With r2SCAN, we obtain for Sn4Ge2SbAs3 in P3m1 a heat of formation of -0.01 eV/atom. Calculations on LuPd2Al in P6_3/mmc with r2SCAN yield a heat of formation of -0.96 eV/atom. Calculations on LiTaOCl4 in C2/c with r2SCAN+rVV10 yield a heat of formation of -2.06 eV/atom. With HSE06, we obtain for elpasolite Rb2KYF6 in Fm-3m a heat of formation of -3.42 eV/atom.